First-principles data

bare Cu(111), ordered monolayer of the thiol C12H23F3S (R-SH → RS* + ½ H2, R = 12,12,12-trifluorododecyl), 3.04 molecules per nm², 1 per cell by BEEF-vdW on rev-vdW-DF2 geometries (remark: not checked against measurements) -> work function of the uncoated surface 4.98 eV
bare (110)-oriented tungsten surface, ordered monolayer of the carboxylic acid C12H24O3 (R-COOH → RCOO* + ½ H2, R = 11-hydroxyundecyl), molecular coverage 3.54 nm⁻², 1 per periodic cell by BEEF-vdW on rev-vdW-DF2 geometries (remark: not checked against measurements) -> work function of the uncoated surface 5.06 eV